{"compound": "an O vacancy in amorphous InGaZnO4 of low density (5.24 g/cm³)", "system": "mean over samples", "method": "r2SCAN", "remark": "a learned potential made the glass; not checked against measurements; the RPA puts such levels lower in energy", "(+2/0) charge transition level below the conduction band minimum, between the most stable site of each charge state [eV]": -0.22}
{"compound": "beta-Ga2O3", "system": "substitutional Ag on the Ga site, Ga site surrounded by 6 O atoms averaging 2.00 Å away, m_tot(q = 0) = 2 μB, m_tot(q = -1) = 1 μB", "method": "HSE06", "remark": "the host also self-traps holes; such values missed their lab check", "full width at half maximum of the emission band at 0 K for hole capture at charge -1 [eV]": 0.50}
{"compound": "yttrium-doped wurtzite Al0.75Sc0.25N (8.33% of cation sites)", "system": "film orientation (0001), -2% biaxial strain, single quasi-random Al32Sc12Y4N48 supercell, mono-domain", "method": "r2SCAN+rVV10", "remark": "not checked against measurements", "second-order elastic constant C11 [GPa]": 307, "second-order elastic constant C12 [GPa]": 166, "second-order elastic constant C13 [GPa]": 132, "second-order elastic constant C33 [GPa]": 262, "second-order elastic constant C44 [GPa]": 81}
{"compound": "gaseous PdF4", "system": "name: palladium tetrafluoride", "method": "r2SCAN-D4//ωB97X-D3(BJ)", "remark": "the singlet is spin-contaminated, so the true gap is probably about twice this", "singlet–triplet splitting ΔEST (singlet minus triplet, no ZPE) [eV]": 0.16}
{"compound": "gas-phase dissociative electron attachment e⁻ + Mo(SiMe3)F5 → MoF5 + SiMe3⁻", "method": "ωB97M-V//ωB97X-D3(BJ)", "remark": "not checked against measurements; the neutral has a lower form", "0 K thermochemical limit for the reaction [eV]": 0.65}
{"compound": "the aqueous conversion of [Ga(C2H3O2)(OH)(H2O)4]⁺ (octahedral, singlet, ligand bound by 1 carboxyl O) to [Ga(C2H3O2)(OH)(H2O)3]⁺ (octahedral, singlet, ligand bound by 2 carboxyl O)", "system": "balanced by liquid water; ligand, in any protonation state: acetate", "method": "LC-ωPBE-D3(BJ)/SMD//B3LYP-D4 with no outer waters", "remark": "not checked against measurements", "standard Gibbs energy change (ΔG°, 25 °C) [kJ mol⁻¹]": -2.2}
{"compound": "oxygen vacancy near the a-SiO2/a-InGaZnO4 interface (model 2)", "system": "1.8 Å into the amorphous SiO2 from interface 1, total charge 0, reaction: Si-Si + HCl → Si-Cl + H-Si", "method": "r2SCAN", "remark": "one path at one site in one model; may include a change elsewhere in the stack; only H's modes are counted, with one too many at the saddle; not checked against measurements", "vibrational zero-point term in the forward activation barrier for ¹H [eV]": -0.070, "ZPE(TS) − ZPE(initial state), D isotope [eV]": -0.050, "zero-point contribution to the barrier of the back reaction with hydrogen [eV]": -0.111, "zero-point energy correction to the reverse barrier for deuterium [eV]": -0.078, "reaction-energy shift from zero-point motion for ¹H [eV]": 0.041, "ZPE(final state) − ZPE(initial state), D isotope [eV]": 0.029}
{"compound": "amorphous oxide of In and Zn in the atomic ratio 1:1", "system": "O atom (bonded to 2 In and 1 Zn; 3.73 Å from the defect) at an O vacancy holding one H (charge +1; as H on metal; the missing O was bonded to 4 In; nearest metals In at 2.1 Å, In at 2.2 Å, In at 2.2 Å, In at 2.4 Å and Zn at 3.5 Å)", "method": "r2SCAN", "remark": "such values missed their lab check; a learned potential made the glass", "¹⁷O quadrupolar coupling constant C_Q [MHz]": -3.37, "electric field gradient asymmetry parameter": 0.81}
{"compound": "pristine rhodium (111) substrate", "system": "Cl atom (bonded to 3 Rh of the surface; one of 4 alike) of reacted GeCl4 (split into Ge (on Rh) and 4 × Cl (on Rh)), adsorbed at a surface density of 1.01 × 10¹⁴ per cm²", "method": "PBEsol ΔSCF on r2SCAN+rVV10 geometries", "remark": "its lab check passed, but had no case like this; other products may be lower", "BE(Cl 2p3/2) relative to the Fermi edge with single-line experimental calibration [eV]": 198.73}
{"compound": "a 3-layer stack of MoS2 in AbA BcB CaC stacking", "system": "sites lettered from the bottom, anions in capitals, doped by two symmetric gates, carriers at 300 K, atoms held fixed", "method": "rev-vdW-DF2", "remark": "not checked against measurements", "carrier fraction in layer 1 (counted from the bottom) at 1×10¹³ cm⁻² electron doping": 0.41, "carrier fraction in layer 2 (counted from the bottom) at 1×10¹³ cm⁻² electron doping": 0.42, "carrier fraction in layer 3 (counted from the bottom) at 1×10¹³ cm⁻² electron doping": 0.17, "carrier fraction in layer 1 (counted from the bottom) at 3×10¹³ cm⁻² electron doping": 0.40, "carrier fraction in layer 2 (counted from the bottom) at 3×10¹³ cm⁻² electron doping": 0.38, "carrier fraction in layer 3 (counted from the bottom) at 3×10¹³ cm⁻² electron doping": 0.22}
{"compound": "amorphous phase of In-Ga-Zn-O with 3:1:1 cation stoichiometry", "system": "O atom (neighbours Ga at 1.92 Å (which has 4 O), Zn at 1.99 Å (4 O), In at 2.15 Å (5 O), In at 2.48 Å (6 O); 2.55 Å from the defect) at an O vacancy (charge 0; the missing O was bonded to 2 In, 1 Ga and 1 Zn; nearest metals In at 1.4 Å, Ga at 1.7 Å, Zn at 2.5 Å, In at 2.5 Å and In at 3.7 Å)", "method": "r2SCAN with a full core hole", "remark": "such values missed their lab check; a learned potential made the glass", "oxygen K-edge absorption threshold shift ΔE relative to the same atom in the absence of the defect [eV]": -0.09, "defect-induced shift of the same atom's O K-edge absorption centroid [eV]": -0.24}
{"compound": "clean (0001) surface of ruthenium", "system": "reaction [C2H2N3]H* + Ru(EtCp)2 → [C2H2N3]Ru(EtCp)* + EtCpH (Ru(EtCp)2 = bis(ethylcyclopentadienyl)ruthenium) at a full inhibitor layer of 1,2,4-triazole (bound by triazole → C2H3N3*; 3.8 per nm²), in-plane cell area 1.57 nm², pressure of the gas 10 Pa", "method": "transition-state theory on r2SCAN+rVV10", "remark": "not checked against measurements; with estimated vibrations", "log10 of the forward prefactor in s⁻¹ at 250 °C, with the adsorbed state as the initial state": 12.8, "common logarithm of the forward reaction rate coefficient (per second, from the adsorbed state) at 250 °C": -10.2}
{"compound": "gaseous PdH", "system": "name: palladium monohydride", "method": "ωB97M-V//ωB97X-D3(BJ)", "remark": "not checked against measurements", "ionization energy without geometry relaxation [eV]": 8.58, "AIE [eV]": 8.54, "EA (vertical) [eV]": 1.00, "adiabatic electron affinity (EA_a) [eV]": 1.01, "anion vertical detachment energy [eV]": 1.00}
{"compound": "a-SiO2 (4.1 OH/nm²)", "system": "bis(ethylbenzene)molybdenum adsorbed, A = 1.45 nm² per cell", "method": "transition-state theory on optB88-vdW//r2SCAN+rVV10", "remark": "not checked against measurements; one patch of a glass that a learned potential made; the slab has a lower form", "Arrhenius activation energy Ea,des for desorption of the intact molecule, T = 250 °C [eV]": 1.31, "log10 of the molecular desorption rate constant in s⁻¹ at 150 °C": 2.8, "log10 of the molecular desorption rate constant in s⁻¹ at 250 °C": 5.8, "log10 of the molecular desorption rate constant in s⁻¹ at 350 °C": 7.8, "log10 of the molecular desorption rate constant in s⁻¹ at 450 °C": 9.3}
{"compound": "columnar-ordered Sc-substituted wurtzite AlN (Sc on 33.3% of cation sites, filled columns parallel to the c axis)", "system": "homogeneous ferroelectric switching via the layered hexagonal (h-BN-like) state, Al32Sc16N48 supercell, zero external stress", "method": "PBEsol", "remark": "not checked against measurements", "activation barrier for ferroelectric switching [meV per formula unit]": 72.2, "ΔE between final and initial polarization states, E_final − E_initial, with dopants kept on their original sites [meV per formula unit]": 0.0}
{"compound": "the gas-phase reaction SbH2(OiPr) → SbH + iPrOH", "method": "ωB97M(2)//PBE0-D3(BJ)", "remark": "not checked against measurements; the products need a change of spin", "enthalpy of activation at 298 K (one step) [kJ mol⁻¹]": 190.2}
{"compound": "amorphous phase of In-Ga-Zn-O with 1:3:6 cation stoichiometry", "system": "O atom (bonded to 1 Ga and 3 Zn; 2.85 Å from the defect) at interstitial H (charge -1; as H on metal; nearest metals Zn at 1.6 Å, Zn at 1.7 Å, Zn at 2.7 Å, Zn at 3.0 Å and Zn at 3.0 Å)", "method": "r2SCAN", "remark": "such values missed their lab check; a learned potential made the glass; usually not the lowest form at this charge; the sign means little, as η is near 1", "¹⁷O quadrupolar coupling constant C_Q [MHz]": 1.83, "electric field gradient asymmetry parameter": 0.95}
{"compound": "Hf bearing 2 N(CH3)2 ligands, adsorbed on the mixed Hf–N-terminated (100) facet of HfN", "method": "RPBE//rev-vdW-DF2", "remark": "the same calculation in rev-vdW-DF2 missed its lab check; the program warned about an electronic state", "E_f (vs. Hf(s), CH4(g), NH3(g), H2(g)) [eV]": 3.84}
{"compound": "clean Si(001)-(2×1) under −1.5% biaxial strain", "system": "reaction As (adatom) + Si (top layer) → As (top layer) + Si (adatom) (an adatom's exchange into the top layer), A = 2.29 nm² per surface cell", "method": "transition-state theory on r2SCAN+rVV10", "remark": "not checked against measurements", "log10 of the rate constant in s⁻¹ at 400 °C": 4.8, "log10 of the rate constant in s⁻¹ at 600 °C": 6.7, "log10 of the rate constant in s⁻¹ at 800 °C": 7.9, "log10 of the rate constant in s⁻¹ at 1000 °C": 8.7}
{"compound": "(Be, Ti)-codoped w-GaN with Be on 8.33% and Ti on 8.33% of cation sites", "system": "fully relaxed Ga40Be4Ti4N48 supercell, one special quasi-random structure", "method": "r2SCAN", "remark": "not checked against measurements", "square of the thickness-mode electromechanical coupling factor kt [%]": 1.2}
{"compound": "β-Si3N4(0001) with 6.0 OH and 6.0 NH per nm², after replacing 0.7 OH per nm² by F", "system": "reaction OH(surface) + HF(g) → F(surface) + H2O(g), 1.50 nm² cell", "method": "HSE06//r2SCAN+rVV10", "remark": "not checked against measurements; the starting surface has a lower form", "mean reaction energy between zero coverage and this coverage [eV]": -0.36}
{"compound": "TaP", "space_group": "I4_1md, no. 109", "system": "free-standing (100) slab, 1.16 nm thick,, at 300 K, for charge transport in the [001] direction in a slab of 7 atomic planes", "method": "PBEsol on rescaled r2SCAN geometries", "remark": "not checked against measurements", "ballistic conductance divided by width (Gb/W) [G₀/nm]": 2.00, "conductance per unit cross-section in the ballistic limit [×10¹⁵ S/m²]": 0.134, "ratio of ballistic conductance per cross-sectional area to that of the bulk": 5.55, "CRTA conductivity divided by the bulk value at identical τ": 3.17, "relative contribution of the majority spin channel to the total ballistic conductance [%]": 56}
{"compound": "gas-phase reaction CH2CHCHCCH2 → CH2CHCCCH2 + H", "method": "r2SCAN-D4//PBE0-D3(BJ)", "remark": "not checked against measurements", "reaction enthalpy ΔrH at T = 298 K [kJ mol⁻¹]": 333.4}
{"compound": "AlRu", "space_group": "Pm-3m, no. 221", "system": "(3 3 -1)-oriented surface, off-axis (110), non-reconstructed, step termination of lowest PBEsol energy at midpoint μ, min. coordination 7 at Al, aluminum surplus of 0.5 atoms/period after accounting for bulk and terraces", "method": "PBEsol", "remark": "not checked against measurements", "surface energy γ (chemical potentials midway between the pure elements' limits) [J/m^2]": 2.53}
{"compound": "Co", "space_group": "P63/mmc", "system": "cleavage through a sheet of Mo on Co sites in the (0001) plane, 4.78 Mo per nm² or 1 per 4 primitive cells of the plane, neutral cell, cut between atomic planes 1.98 Å apart", "method": "RPBE on rescaled PBEsol geometries", "remark": "not checked against measurements", "rigid ΔW_sep per Mo atom (doped minus pure crystal) [eV]": 0.16, "rigid-block cohesive strength estimated at the separation of maximum traction in PBEsol [GPa]": 29.4, "relative change in peak traction with respect to the pure crystal, estimated at the PBEsol peak opening [%]": 1.5}
{"compound": "an isolated pair of neutral Sn and Lu atoms", "system": "lowest electronic state found, relative to the separate atoms", "method": "scalar-relativistic PBE0", "remark": "not checked against measurements", "pair potential V(r) at r = 0.4 Å [eV]": 7902.2, "pair potential V(r) at r = 0.45 Å [eV]": 5436.0, "pair potential V(r) at r = 0.5 Å [eV]": 3838.1, "pair potential V(r) at r = 0.6 Å [eV]": 2069.5, "pair potential V(r) at r = 0.7 Å [eV]": 1182.3, "pair potential V(r) at r = 0.8 Å [eV]": 693.4}
{"compound": "NH3(ads) → NH2(ads) + H(ads) on Mo(110) at a C6H6 precoverage of 1.1 nm⁻²", "system": "in-plane cell area 1.75 nm²", "method": "harmonic transition-state theory on r2SCAN+rVV10//rev-vdW-DF2", "remark": "the same calculation in rev-vdW-DF2 missed its lab check on clean surfaces' barriers; any barrier to entering the layer is left out", "log10 of the reactive sticking coefficient at 300 °C, neglecting site blocking by the layer": -0.1}
{"compound": "Ba-substituted perovskite SrHfO3 (4 Ba on Sr sites per 8 formula units)", "system": "one quasi-random cell, stress-free, space group Pmm2, pseudocubic axes a ≤ b ≤ c, single domain at 0 K and fixed strain", "method": "LDA", "remark": "the same calculation in r2SCAN+rVV10 missed its lab check; a very soft mode makes the permittivity uncertain along one axis", "Tr(ε_static)/3": 38.5, "static εr (E ∥ a)": 43.9, "static dielectric constant along b": 37.9, "static relative permittivity along the c axis": 33.9}
{"compound": "gas-phase reaction Ba(OH)⁺ → Ba + OH⁺", "method": "ωB97M-V//ωB97X-D3(BJ)", "remark": "not checked against measurements", "dissociation energy (T = 0 K) [eV]": 12.98}
{"compound": "amorphous In-Ga-Zn oxide (In:Ga:Zn = 2:1:1)", "system": "Zn atom (bonded to 4 O; 2.55 Å from the defect) at an O vacancy (charge +2; the missing O was bonded to 3 In and 1 Zn; nearest metals In at 2.1 Å, In at 2.4 Å, Zn at 2.5 Å, In at 2.8 Å and Zn at 3.1 Å)", "method": "r2SCAN", "remark": "such values missed their lab check; a learned potential made the glass; includes a lasting rearrangement of the glass", "C_Q (e²qQ/h) of ⁶⁷Zn [MHz]": -22.0, "electric field gradient asymmetry parameter": 0.58}
{"compound": "gas-phase reaction SiI3CH2CHCH2 → SiI2CHCHCH2 + HI", "method": "ωB97M-V//PBE0-D3(BJ)", "remark": "not checked against measurements", "reaction enthalpy ΔrH at T = 298 K [kJ mol⁻¹]": 287.5}
{"compound": "a-Al2O3 (7.2 OH/nm²)", "system": "dicarbonyl(methylcyclopentadienyl)(nitrosyl)molybdenum adsorbed on a full inhibitor layer of aniline (bound by aniline + OH* → C6H6N* + H2O; 4.5 per nm²), A = 1.11 nm² per cell", "method": "ωB97M-V//r2SCAN+rVV10", "remark": "not checked against measurements; one patch of a glass that a learned potential made; the slab has a lower form", "energy change on adsorption of the intact molecule (negative if bound) [eV]": -0.67}